DFT results

bare W(110) surface, H2O adsorbed on a full inhibitor layer of 1-hexyne (bound by BuCCH → C6H9* + ½ H2; 5.4 per nm²), 1.48 nm² periodic slab model by transition-state theory on r²SCAN+rVV10 (remark: this method missed its lab check on layers' densities and losses) → Arrhenius Ea for molecular desorption at 250 °C 0.36 eV, log10 of the prefactor of molecular desorption in s⁻¹ at 250 °C 14.9, log10(k_des/s⁻¹) for molecular desorption at 150 °C 10.7, log10(k_des/s⁻¹) for molecular desorption at 250 °C 11.5, log10(k_des/s⁻¹) for molecular desorption at 350 °C 12.0, log10(k_des/s⁻¹) for molecular desorption at 450 °C 12.4
a-HfO2 slab with 6.7 surface OH per nm², trimethylindium adsorbed on a full inhibitor layer of aniline (bound by aniline + OH* → C6H6N* + H2O; 4.2 per nm²), 1.19 nm² periodic slab model by transition-state theory on optB88-vdW//r²SCAN+rVV10 (remark: not checked against measurements; one patch of a glass that a learned potential made; with estimated vibrations) → Arrhenius Ea for molecular desorption at 250 °C 0.63 eV, log10(k_des/s⁻¹) for molecular desorption at 150 °C 8.8, log10(k_des/s⁻¹) for molecular desorption at 250 °C 10.3, log10(k_des/s⁻¹) for molecular desorption at 350 °C 11.2